Calculated properties

Task: estimate the DFT (r2SCAN) result for orthorhombic La2Pt3Sn5 (space group Ibam).
Answer: volume 23.6 Å³/atom